rhombohedral AuAlSSe (space group R3m) was studied in PBE, where its formation energy from the elements equals -0.34 eV/atom.